Computed values

compound & space group & method & density of electronic states g(E) within roughly 0.4 eV on either side of the Fermi level [states/eV per atom] \\
\hline
HfIrNb$_{2}$O$_{8}$ & Cmmm & GGA-PBEsol & 0.143 \\